Mn2As (P-62m): theory against experiment

Lattice constant c: measured: 3.678 Å (Fe2P type) | calculated: DFT (PBE) 3.448 Å
Lattice constant a: measured: 6.363 Å (Fe2P type) | calculated: DFT (PBE) 6.375 Å